DFT results

compound, space group, case, theory, remark, surface energy γ [J/m^2], measured
PdScP(0 1 0), "Pnma, no. 62", 7.6 Å film, HSE06, doubtful: it includes the strain energy of another functional's geometry, 1.75, -
ordered InP0.5Sb0.5(0 1 0), "P21/m, no. 11", 11.0 Å film, BEEF-vdW, doubtful: it includes the strain energy of another functional's geometry, 0.37, -
Ni7Al, I4/mmm, "(100) surface, 5.2 Å film", HSE06, doubtful: it includes the strain energy of another functional's geometry, 1.75, -
Co2CsP2(1 0 0), "I4/mmm, no. 139", 7.3 Å film, PBEsol, -, 1.15, -
Ti2Te3(0 0 1), "C2/m, no. 12", 17.3 Å film, MS-B86bl, doubtful: it includes the strain energy of another functional's geometry, 0.29, -
Lu2Si2O7(0 1 0), "P21/c, no. 14", 10.6 Å film, PBEsol, -, 1.12, -
Ga2ZnPdSr(1 0 0), "I-4m2, no. 119", 8.7 Å film, r2SCAN+D3(BJ), -, 1.17, -
Zr4NS(1 0 0), "I41md, no. 109", 7.9 Å film, r2SCAN+SOC, doubtful: it includes the strain energy of another functional's geometry, 1.64, -
Zr2Ti2N3, C2/m, "(001) surface, 15.3 Å film", r2SCAN, -, 2.12, -
BiAgBaSe3(0 1 0), "P21/m, no. 11", 8.5 Å film, HSE06, -, 0.40, -
CdTe(1 0 1), "P42/mnm, no. 136", 11.9 Å film, PBEsol, -, 0.26, -
SnTa2Se4(1 0 0), "Imm2, no. 44", 8.5 Å film, TM, doubtful: it includes the strain energy of another functional's geometry, 1.02, -
Pt2ZrMg3(1 1 0), "Pmc21, no. 26", 7.4 Å film, r2SCAN+SOC, doubtful: it includes the strain energy of another functional's geometry, 1.49, -
InCuAu2(1 0 0), "I4/mmm, no. 139", 8.3 Å film, r2SCAN, -, 0.86, -
hcp Sn(10-10), -, 11.7 Å film, HSE03+SOC, doubtful: it includes the strain energy of another functional's geometry, 0.35, Sn (phase not stated): mean surface energy = 0.68 J/m² (at melting point)
Au3Pd2La3(0 1 0), "Cmcm, no. 63", 10.5 Å film, HSE06, doubtful: it includes the strain energy of another functional's geometry, 0.89, -